Calculated properties

Formula	System	Theory	Remark	⁷¹Ga quadrupole coupling constant (C_Q) [MHz]
a-InGaZnO (In:Ga:Zn = 1:2:1)	Ga atom (bonded to 4 O at 1.81 to 1.92 Å) (the highest in coupling of 3 such), defect-free, quenched sample 2	LAK on r2SCAN geometries	such values missed their lab check; a learned potential made the glass	18.6
glassy InGaZnO4	Ga atom (bonded to 4 O; 2.99 Å from the defect) at an O vacancy holding two H (charge +2; as one H on metal and a hydroxyl; the missing O was bonded to 2 In, 1 Ga and 1 Zn; nearest metals In at 2.0 Å, Zn at 2.1 Å, Ga at 2.3 Å, In at 2.8 Å and Zn at 3.2 Å)	LAK on r2SCAN geometries	such values missed their lab check; a learned potential made the glass	20.4